DFT results

compound & case & theory & remark & IP [eV] \\
\hline
GaTe (gallium(II) telluride) & 2D form, +2% biaxial strain in its plane & DFT (PBEsol) & - & 5.29 \\
InSe (indium(II) selenide) & 2D form, +2.4% biaxial strain in its plane & rSCAN & - & 6.17 \\
Ga5InTe6 & 2D form, -1.2% biaxial strain in its plane & DFT (r2SCAN) & - & 5.17 \\
ZrPtS2Se2 & sheet, +1.5% biaxial strain in its plane & DFT (r2SCAN) & doubtful & 5.89 \\
Cl2I2MnPb & 2D form, +1.2% biaxial strain in its plane & HSE03 & - & 6.67 \\
BiSbSeTe2 & 2D form, +1% biaxial strain in its plane & WC & - & 4.50 \\
ordered Mo0.5W0.5Te2 & 2D form, +1.5% biaxial strain in its plane & HSE06@PBE & - & 4.94 \\
HfZrSeS3O2 & sheet, +2% biaxial strain in its plane & DFT (LDA) & doubtful & 5.50 \\
GaS & sheet, +1.5% biaxial strain in its plane & DFT (PBEsol) & - & 6.13 \\
GaSe (gallium(II) selenide) & 2D form, +1.5% uniaxial strain along a shortest lattice vector, other dimensions held & DFT (r2SCAN) & - & 6.01 \\
ordered W0.5Mo0.5S2 & 2D form, -0.75% uniaxial strain along a shortest lattice vector & SCAN & - & 6.08 \\
NiCl2 (nickel dichloride) & 2D form, +1.2% biaxial strain in its plane & DFT (PBE) & - & 6.79 \\
Bi2GeSTe3 & 2D form, +3% uniaxial strain in its plane, at right angles to a shortest lattice vector & DFT (LDA) & doubtful: the k-points may have missed a band edge, or a crossing of bands & 5.56 \\
BAs & sheet & RPBE & - & 4.86 \\
YCl3 & sheet & revTPSS & - & 8.47 \\
As2Se3 (arsenic(III) selenide) & 2D form, +1.6% uniaxial strain along a shortest lattice vector & DFT (r2SCAN) & doubtful: it relaxed to a cell whose proportions differ from the given one's by over 8% & 5.77 \\